- Ag adatom on free-standing monolayer h-BN: rev-vdW-DF2 stable charge state at midgap Fermi level 0.00 e
- adsorbed methanol on the bare (111) surface of rhodium, 1.01 intact molecules per nm²: r2SCAN+rVV10 shortest interfacial O-Rh bond, adsorbate O to substrate Rh 2.21 Å, maximum change in C–O bond length upon adsorption 0.022 Å, maximum change in O–H bond length upon adsorption 0.009 Å, maximum change in C–H bond length upon adsorption -0.004 Å
- a-In–Ga–Zn–O with cation ratio In:Ga:Zn = 1:3:6, Zn atom (bonded to 4 O; 3.41 Å from the defect) at an O vacancy (charge +2; the missing O was bonded to 1 In and 2 Zn; nearest metals In at 2.1 Å, Zn at 2.3 Å, Zn at 3.0 Å, Ga at 3.3 Å and Zn at 3.4 Å): r2SCAN (remark: such values missed their lab check; a learned potential made the glass) ⁶⁷Zn quadrupolar coupling constant C_Q 35.4 MHz, asymmetry parameter of the nuclear quadrupole interaction 0.28
- reaction Co(iPr-dad)2* → Co(CH3CH(CH3)NCHCNCH(CH3)CH3)(iPr-dad)* + H* on Si-terminated CoSi2(111), iPr-dad: 1,4-diisopropyl-1,4-diazabutadiene: rev-vdW-DF2 length of the breaking C-H bond in the transition state 1.47 Å, magnitude of the imaginary vibrational wavenumber at the saddle point, slab kept rigid 1014 cm^-1, Q<sub>ads</sub>^TS (Bader, net) -0.26 e, E<sub>ZPE</sub>(TS) − E<sub>ZPE</sub>(IS) -0.18 eV
- O(2×2)/Ru(0001) surface with hcp-site O at 1/4 ML coverage, C atom (in C6H14NSi; bonded to H, N and 2 C; one of 2 alike) of reacted SiH3(NiPr2) (split into C6H14NSi (on O and Ru) and 3 × H (on Ru)), adsorption density 0.99 nm⁻²: RPBE ΔSCF on r2SCAN+rVV10 geometries (remark: not checked against measurements; other products may be lower; the hole is probably overscreened in this small cell) core-level C 1s binding-energy shift (relative to C bonded to H, N and 2 C in gaseous SiH3(NiPr2), after adding the adsorbate-free surface's work function) -0.56 eV
- amorphous SiO2 with 2.1 OSiMe3 and 2.1 OH per nm², band of the symmetric Si-O stretch of OH bonded to Si (mixed with the bend of OH bonded to Si; motion of the slab's own bonds; one mode per cell), 1.5 nm² cell: PBEsol (remark: such values missed their lab check in r2SCAN+rVV10; one small patch, and a learned potential made the glass) harm. freq. 934 cm^-1
- unmodified molybdenum (110), ordered monolayer of the carboxylic acid C13H10O2 (R-COOH → RCOO* + ½ H2, R = biphenyl-4-yl), packing density 4.77 molecules/nm², 2 per supercell: optB88-vdW on rev-vdW-DF2 geometries (remark: not checked against measurements; noisy by about 0.05 eV) work function Φ of the uncoated substrate 4.85 eV
- orthorhombic In<sub>2</sub>RhBa (Cmcm), r2SCAN-relaxed structure, a < c < b: r2SCAN with spin–orbit coupling + Boltzmann transport with a constant relaxation time (remark: the same calculation in r2SCAN missed its lab check on Hall coefficients for a constant mean free path) initial slope dρ_H/dB of the ordinary Hall resistivity for B ∥ a at 295 K (negative if electron-like) -0.216 ×10⁻¹⁰ m³/C, 295 K ordinary Hall coeff. (low field, B along b, − for electrons, + for holes) 5.38 ×10⁻¹⁰ m³/C, ordinary Hall resistivity per unit field ρ<sub>H</sub>/B at 295 K for weak B along c (negative for electron-like conduction) 2.31 ×10⁻¹⁰ m³/C, direction-averaged ordinary low-field Hall coefficient R<sub>H</sub> at 295 K (negative for electrons) 2.49 ×10⁻¹⁰ m³/C
- hexagonal ZnZr<sub>5</sub>Sb<sub>3</sub> (P6<sub>3</sub>/mcm), geometry optimized at the r²SCAN level: LAK + Boltzmann transport with a constant mean free path (remark: the same calculation in r2SCAN missed its lab check) initial slope dρ_H/dB of the ordinary Hall resistivity for B ∥ a at 295 K (negative if electron-like) 8.01 ×10⁻¹⁰ m³/C, ordinary Hall resistivity per unit field ρ<sub>H</sub>/B at 295 K for weak B along c (negative for electron-like conduction) -23.5 ×10⁻¹⁰ m³/C, direction-averaged ordinary low-field Hall coefficient R<sub>H</sub> at 295 K (negative for electrons) -2.48 ×10⁻¹⁰ m³/C
- 1L-Ga<sub>2</sub>S<sub>3</sub> (α-In<sub>2</sub>Se<sub>3</sub> type), ε<sub>xx</sub> = ε<sub>yy</sub> = +2%, uniform P → −P switching in a fixed cell: r2SCAN (remark: not checked against measurements) switching barrier 33.49 meV per 5-atom cell
- orthorhombic dinickel silicide (Ni<sub>2</sub>Si) (Pnma), Co on the Si site: PBEsol + defect scattering theory (remark: not checked against measurements; the functionals differ widely) Tr(Δρ<sub>0</sub>)/(3c) (c → 0) 31.9 μΩ cm per at.%
- aqueous cleavage of the Si-O bond of Si(OSi(OH)3)2F-OSi(OH)3 (a cluster model of SiO2) by water, 3 additional explicit water molecules, pure water, associative mechanism: LC-ωPBE-D3(BJ)/SMD//B3LYP-D4 (remark: this method missed its lab check) ΔG(separated reactants → reactant complex) at 25 °C -5.2 kJ/mol, Gibbs energy change from the separated reactants to the first intermediate (adduct) at 25 °C 47.2 kJ/mol, relative free energy of the second transition structure (H transfer) at 25 °C, with the sum of the isolated reactants set to zero 51.5 kJ/mol, ΔG of the second intermediate vs. separated reactants (adduct, 25 °C) 49.9 kJ/mol, G(TS3, H transfer) − G(isolated reactants) at 25 °C 54.0 kJ/mol, Gibbs free energy of the third intermediate (adduct) relative to the separated reactants at 25 °C 50.7 kJ/mol
- reaction ZrClBr<sub>3</sub>(g) + e⁻ → ZrBr<sub>3</sub>⁻(g) + Cl(g): ωB97M-V//ωB97X-D3(BJ) (remark: not checked against measurements; a ground state's spin is unsure) minimum energy thermochemically required for the reaction at 0 K 3.27 eV
- reaction Rh(C2H4)(Cp)* → Rh(C2H4)* + (Cp)* on Al/Rh-terminated RhAl(110): harmonic transition-state theory on r2SCAN+rVV10//rev-vdW-DF2 (remark: the same calculation in rev-vdW-DF2 missed its lab check on barriers) log10 k<sub>f</sub>(200 °C) in s⁻¹ 9.2, log10 k<sub>f</sub>(300 °C) in s⁻¹ 10.0, log10 k<sub>f</sub>(400 °C) in s⁻¹ 10.6, common logarithm of the rate constant of the back reaction in s⁻¹ per site, at 300 °C and unit coverages 9.8
- a-In–Ga–Zn–O with cation ratio In:Ga:Zn = 2:1:1, O atom (bonded to 3 In and 1 Zn; to 1 In, 1 Ga and 1 Zn without the defect; 3.36 Å from the defect) at interstitial H (charge -1; as a hydroxyl; nearest metals Ga at 2.4 Å, Zn at 2.6 Å, Ga at 2.6 Å, Ga at 2.6 Å and In at 2.9 Å): r2SCAN (remark: such values missed their lab check; a learned potential made the glass; the structure isn't a minimum in HSE06; metals trap two of the electrons, and in HSE06 such forms are almost never as stable as charge +1; includes a lasting rearrangement of the glass) ¹⁷O quadrupole coupling constant (C_Q) -0.88 MHz, asymmetry parameter of the nuclear quadrupole interaction 0.51
- Si<sub>2</sub>N<sub>2</sub>O layer on Si(001), Si dangling bond (backed by three Si, a centre of the Pb family) near the interface, 0.8 Å into the Si from interface 1, total charge 0, reaction: Si-H → bare Si + H in a nearby bond: RPBE (remark: one path at one site in one model; the same calculation in HSE06 missed its lab check) reaction energy 1.69 eV